Formula, Space group, Case, Functional, Remark, Result, expt.
HfLaLiO6Zr, I-4, -, r²SCAN, -, density 6.436 g/cm³; mean distance to the nearest neighbour 2.152 Å; lattice constant a 5.658 Å; lattice constant c 8.246 Å; mean distance from the Li site to its 8 nearest neighbours 2.699 Å, -
manganese niobium phosphide MnNbP2, P-3m1, -, PBEsol, -, density 6.280 g/cm³; mean distance to the nearest neighbour 2.361 Å; lattice constant a 3.262 Å; lattice constant c 6.022 Å; mean distance from the Nb site to its 6 nearest neighbours 2.522 Å, -
indium scandium aluminum arsenide InScAlAs3, Imm2, -, PBEsol, -, density 4.340 g/cm³; mean distance to the nearest neighbour 2.549 Å; lattice constant a 4.164 Å; lattice constant b 4.195 Å; lattice constant c 18.03 Å; mean distance from the Sc site to its 4 nearest neighbours 2.614 Å, -
ordered Sn0.5Ge0.5S, R-3m, -, PBEsol, -, density 5.002 g/cm³; mean distance to the nearest neighbour 2.734 Å; lattice constant a 3.902 Å; lattice constant c 19.29 Å; mean distance from the S site to its 6 nearest neighbours 2.770 Å, -
lithium lanthanum bismuth oxide LiLaBi2O7, I-4m2, -, LDA, -, density 7.041 g/cm³; mean distance to the nearest neighbour 2.117 Å; lattice constant a 4.029 Å; lattice constant c 19.63 Å; mean distance from the Bi site to its 6 nearest neighbours 2.116 Å, -
niobium tin telluride NbSnTe4, P2/m, -, PBE+D3(BJ), -, density 6.912 g/cm³; mean distance to the nearest neighbour 2.821 Å; lattice constant a 6.240 Å; lattice constant b 3.752 Å; lattice constant c 7.424 Å; β of the conventional cell 93.69 °, -
InBi, F-43m, +3% biaxial strain in the (110) plane, PBEsol, -, density 6.912 g/cm³; mean distance to the nearest neighbour 2.924 Å; shortest distance from Bi to its first shell of neighbours 2.924 Å; longest distance from Bi to its first shell of neighbours 2.950 Å; strain normal to the (110) plane -2.571 %, -
NaLiZnS2, I-4m2, -, PBEsol, -, density 2.891 g/cm³; mean distance to the nearest neighbour 2.534 Å; lattice constant a 3.820 Å; lattice constant c 12.55 Å; mean distance from the Na site to its 8 nearest neighbours 3.216 Å, NaLiZnS2 (P-3m1): density = 2.885 g/cm³ (calculated from X-ray cell)
molybdenum iron gallium carbide Mo3Fe3Ga2C2, P-4m2, -, PBE, -, density 8.102 g/cm³; mean distance to the nearest neighbour 2.127 Å; lattice constant a 4.000 Å; lattice constant c 7.927 Å; mean distance from the Mo site to its 2 nearest neighbours 2.026 Å, -
LiInS2, R3m, -, PBE, -, density 3.292 g/cm³; mean distance to the nearest neighbour 2.427 Å; lattice constant a 4.025 Å; lattice constant c 20.05 Å; mean distance from the In site to its 4 nearest neighbours 2.529 Å, "LiInS2 (orthorhombic, Pna21): density = 3.54 g/cm³"
InHgO, Cmme, -, PBEsol, doubtful, density 9.248 g/cm³; mean distance from the Hg site to its 2 nearest neighbours 2.137 Å, -
B2 RhTi, -, -, PBEsol, -, density 8.657 g/cm³; mean distance to the nearest neighbour 2.658 Å; lattice constant a 3.070 Å; mean distance from the Ti site to its 8 nearest neighbours 2.658 Å, "a = 3.126 Å (CsCl type, 1273 K, X-ray diffraction); RhTi (phase not stated): density = 8.31 g/cm³"
ordered CuIn0.5Ga0.5O2, P2/m, -, PBEsol, -, density 6.349 g/cm³; mean distance to the nearest neighbour 1.892 Å; lattice constant a 5.467 Å; lattice constant b 3.136 Å; lattice constant c 6.024 Å; β of the conventional cell 108.0 °, -
ZrMoCS, P3m1, P3m1 order with 50% unlike pairs, PBEsol, -, density 6.950 g/cm³; mean distance to the nearest neighbour 2.304 Å; lattice constant a 3.330 Å; lattice constant c 23.01 Å, -
ordered Cd0.5Hg0.5Se, P-4m2, -, PBEsol, -, density 6.838 g/cm³; mean distance to the nearest neighbour 2.643 Å; lattice constant a 4.330 Å; lattice constant c 6.099 Å; shortest distance from Hg to another atom 2.658 Å, -
PdPtNi, P3m1, -, PBEsol, -, density 14.73 g/cm³; mean distance to the nearest neighbour 2.574 Å; lattice constant a 2.699 Å; lattice constant c 6.437 Å; mean distance from the Pd site to its 12 nearest neighbours 2.694 Å, -